Calculated properties

Crystal; Space group; Theory; Computed least direct gap [eV]
cubic EuO₃Ti; Pm3̄m; PBE0; 1.32